[hybrid DFT (HSE06)] delafossite CuLaO2 (R-3m), ε_biax = +3% in the (11-20) plane, all other strains zero: theoretical lowest direct bandgap = 4.027 eV, hole eff. mass (directional harmonic avg.) = 2.858 m_0, strain energy = 24.64 meV per atom, half-trace of the in-plane stress tensor (compression negative) = 6.805 GPa
[evGW0@r²SCAN] InScY6N8 (P2/m), [100] axis strained uniaxially by -0.8%: theoretical lowest direct bandgap = 1.092 eV
[DFT (PBEsol)] Sn2AlGaBa3 (Imm2): Debye temperature from elastic wave velocities = 204.1 K
[DFT (r2SCAN)] La2TaN3O (Immm): formation energy per atom = -2.02 eV per atom
[DFT (r2SCAN)] CoB (I41/amd), -1% biaxial strain in the (001) plane (remark: doubtful: the average over energy may be far from the value at the Fermi level itself, and can even change the other way): electronic DOS in a window of about ±0.2 eV centered on the Fermi energy = 0.632 states/eV per atom
[r²SCAN+D3(BJ)] C2N2S (Pbca), ε_biax = +1% in the (100) plane: longest N bond length in the first coordination shell = 1.157 Å, ε⊥ (normal to the (100) plane) = -0.770 %
[DFT (PBEsol)] SnGe6Se3S2Te2 (Imm2), under 1 GPa pressure: mean atomic volume = 22.8 Å3/atom
[SOGGA] AlAg2Ti (Fm-3m): lowest ω_opt(Γ) (< 0 if imaginary) = 116.9 cm-1